Compound; Space group; System; Method; Remark; Result
amorphous In-Ga-Zn oxide (In:Ga:Zn = 10:1:1); -; O atom (of those within 4 Å) whose 1s level changes most at an O vacancy (charge 0); LAK with a full core hole on r2SCAN geometries; "such values missed their lab check; a learned potential made the glass; most sites may ionize in a larger cell; some sites include a lasting rearrangement of the glass"; "mean O K-edge XAS centroid shift over 14 sites, relative to the same atom in the defect-free structure -0.17 eV; defect-induced shift of the O K-edge XAS centroid for the same atom (lowest of 14 sites) -0.63 eV; shift of the intensity-weighted mean energy of the oxygen K-edge absorption from the same atom's defect-free value, maximum over 14 sites 0.10 eV; 1σ width of the distribution of O K-edge absorption centroid shifts over 14 sites 0.24 eV; average shift in the center of gravity of the O K-edge absorption relative to the same atom without the defect (3 sites with 2 In and 1 Ga nearest neighbors) -0.08 eV; shift of the centroid of the O K-edge absorption (relative to the same atom without the defect, mean over the 5 sites where it's bonded to 4 In) -0.18 eV"
a-SiCN:H with 39 at.% H (modeled as Si36N22C28H54); -; reaction Si-C + HCl → Si-Cl + H-C of one molecule with one Si-C bond, at one 1.89 Å bond picked for a low transition state and for a low product, with the attacked Si bonded to 1 H, 1 N and 2 C, and the leaving C to 1 H and 3 Si at angles of 90°, 110° and 146° to the bond; PBE0-D3(BJ) on r2SCAN+rVV10 geometries; "the same calculation in r2SCAN+rVV10 missed its lab check on reaction energies; the glass is a bond-switching model"; energy change on reaction, starting from the free gas and the gas-free glass (negative when favoured) -2.12 eV
amorphous phase of In-Ga-Zn-O with 1:3:2 cation stoichiometry; -; "O atom (neighbours Ga at 1.83 Å (which has 4 O), Ga at 1.85 Å (4 O), Zn at 1.94 Å (5 O); 2.35 Å from the defect) at interstitial H (charge -1; as H on metal; nearest metals Zn at 1.6 Å, In at 2.1 Å, Ga at 2.4 Å, Ga at 3.1 Å and Ga at 3.2 Å)"; HSE06 on r2SCAN geometries; "such values missed their lab check; a learned potential made the glass; usually not the lowest form at this charge; includes a lasting rearrangement of the glass"; "C_Q (e²qQ/h) of ¹⁷O 4.81 MHz; electric field gradient asymmetry parameter 0.87"
amorphous InGaZnO4 of low density (5.53 g/cm³); -; "O atom (bonded to 1 In and 2 Ga; 2.64 Å from the defect) at an O vacancy (charge 0; the missing O was bonded to 2 In and 1 Ga; nearest metals Ga at 1.8 Å, In at 1.8 Å, In at 2.7 Å, Ga at 2.9 Å and Zn at 3.3 Å)"; r²SCAN; "such values missed their lab check; a learned potential made the glass"; "C_Q (e²qQ/h) of ¹⁷O 5.49 MHz; electric field gradient asymmetry parameter 0.10"
non-crystalline In-Ga oxide of metal composition In:Ga = 1:5; -; "H atom (neighbours Ga at 1.65 Å (which has 4 O), Ga at 2.05 Å (5 O); nearest O at 2.52 and 2.62 Å) at an O vacancy holding one H (charge 0; as H on metal; the missing O was bonded to 3 Ga; nearest metals Ga at 1.8 Å, Ga at 2.0 Å, Ga at 2.7 Å, Ga at 3.1 Å and Ga at 3.4 Å)"; r²SCAN; "a learned potential made the glass; this form is never the stable one in HSE06"; atomic s spin population ρ_s in the PAW sphere 0.002 electrons
monoclinic HfO2; P21/c; Tc on Hf's site, net spin 2 μB at charge +1 and 3 μB at charge 0; HISS; "from an extrapolated curve; such barriers missed their lab check, and real ones can be far lower"; classical electron-capture energy barrier from the crossing of the configuration-coordinate curves, initial charge +1 1.69 eV
t-Hf0.5Zr0.5O2:Yb (P42/nmc) with 12.5% Yb on the cation sublattice and 3.12% charge-compensating V_O on the O sublattice; -; stress-free, Hf14Zr14Yb4O62 SQS supercell, one configuration; r²SCAN; "the same calculation in r2SCAN+rVV10 missed its lab check; the tetragonal cell is distorted, and is tetragonal only on average"; "mean static relative permittivity at constant strain 34.4; minimum principal value of the static relative permittivity tensor at fixed strain 22.4; middle principal static relative permittivity at fixed strain 37.4; largest principal low-frequency dielectric constant, clamped (fixed strain) 43.3"
bare W(110) surface; -; "reaction Hf(OiPr)4 → Hf(OiPr)3* + OiPr* (Hf(OiPr)4 = tetraisopropoxohafnium) at a full inhibitor layer of (dimethylamino)trimethylsilane (bound by SiMe3(NMe2) → SiC5H14N* + ½ H2; 2.0 per nm²), 1.48 nm² supercell, gas pressure 10 Pa"; transition-state theory on optB88-vdW//r2SCAN+rVV10; "not checked against measurements; a product has no bond to the surface, and might desorb; the inhibitors move aside, over an unknown barrier; the product can fall back, so it assumes a further step that takes 1 s; with estimated vibrations"; "base-10 logarithm of the per-site net rate in s⁻¹ at 150 °C, assuming no competing reactions -28.7; base-10 logarithm of the per-site net rate in s⁻¹ at 250 °C, assuming no competing reactions -26.3; base-10 logarithm of the per-site net rate in s⁻¹ at 350 °C, assuming no competing reactions -25.1"
a-SiC:H with 42 at.% H (modeled as Si40C44H60); -; reaction Si-CH3 + HF → Si-F + CH4 of one molecule with one Si-CH3 bond, at one 1.88 Å bond picked as typical, with the attacked Si bonded to 4 C, and the leaving C to 3 H and 1 Si at angles of 106°, 108° and 120° to the bond, in the product; r2SCAN+rVV10; the glass is a bond-switching model; d(Si–F) between the attacked atom and the F from the molecule 1.63 Å
amorphous SiBCN with 8% H (modelled as Si28B24N54C8H10); -; one He atom; PBE0-D3(BJ) on r2SCAN+rVV10 geometries; "not checked against measurements; the glass is a bond-switching model"; "activation energy for permeation, from the gas phase to the top of the easiest path through the glass (median of 5 cells) 0.22 eV; median percolation barrier for diffusion through 5 glass cells, each measured from its deepest site 0.27 eV"
the aqueous equilibrium [TiO(H2O)5]²⁺ + C6H6O2 ⇌ [Ti(C6H5O2)(OH)(H2O)4]²⁺ + H2O; -; ligand, in any protonation state: catecholate; ωB97M-V/C-PCM//B3LYP-D4 with no outer waters; not checked against measurements, and ωB97M-V/SMD's mean absolute error on binding constants is 8.1 log units; log K at 25 °C -3.2
gas-phase dissociative electron attachment e⁻ + GeH3(SMe) → GeH3⁻ + SMe; -; -; CCSD(T)//ωB97X-D3(BJ); not checked against measurements; 0 K thermochemical threshold energy 1.54 eV
hydroxylated α-quartz SiO2(0001) (9.7 geminal silanols/nm²); -; ordered monolayer of the silanetriol C11H26O3Si (O-H* + R-Si(OH)3 → O-Si(OH)2R* + H2O, R = undecyl), surface density 3.25 molecules per nm², 2 in each cell; r2SCAN+rVV10 on rev-vdW-DF2 geometries; "not checked against measurements; the silanes aren't cross-linked; includes a rearrangement of the surface"; energy change per molecule on reaction of the gas with the uncoated surface (negative if energy is released) -1.25 eV
loss of one H atom from adsorbed CH3CH2C(C)O to the Mo(321) surface, leaving CH3CHC(C)O* and H*; -; -; optB88-vdW//rev-vdW-DF2; the same calculation in rev-vdW-DF2 missed its lab check; forward barrier E_a,fwd, referenced to the adsorbed reactant 0.59 eV
amorphous Al2O3 with 7.2 OH per nm²; -; "reaction C2H5S2* + H* → ethanedithiol at a full inhibitor layer of 1,2-ethanedithiol (bound by ethanedithiol + OH* → C2H5S2* + H2O; 2.7 per nm²), 1.11 nm² cell"; transition-state theory on r2SCAN+rVV10; "this method missed its lab check on layers' densities and losses; one patch of a glass that a learned potential made; the reference surface relaxed to a lower form; the slab has a lower form"; "Arrhenius activation energy of the forward reaction at 250 °C 0.21 eV; forward log10 A (A in s⁻¹, 250 °C) 13.2; log10 of the forward rate constant in s⁻¹ at 250 °C 11.2; lg(k_rev/s⁻¹), T = 250 °C 10.2; Arrhenius activation energy of the gaseous product's desorption step, 250 °C 0.99 eV; log10 of the pre-exponential of the product desorption step in s⁻¹ at 250 °C 17.5"
the gas-phase dissociation CH2NH2 → NH2 + CH2; -; parent molecule: aminomethyl radical; CCSD(T)//ωB97X-D3(BJ); not checked against measurements; bond dissociation energy (BDE) at 0 K 4.28 eV